Computed values

compound & case & functional & remark & C_Q(²H) [MHz] & asymmetry parameter of the nuclear quadrupole interaction \\
\hline
amorphous InGaZnO4 of low density (5.24 g/cm³) & H atom (neighbours Ga at 1.55 Å (which has 3 O); nearest O at 2.72 and 2.72 Å) at an O vacancy holding one H (charge -1; as H on metal; the missing O was bonded to 2 Ga and 1 Zn; nearest metals Ga at 2.0 Å, Ga at 2.2 Å, In at 2.6 Å, Zn at 2.6 Å and Ga at 3.3 Å) & HSE06 on r2SCAN geometries & such values missed their lab check, which had only other elements; a learned potential made the glass; it may ionize in a larger cell; metals trap two of the electrons, and in HSE06 such forms are almost never as stable as charge +1 & 0.081 & 0.03 \\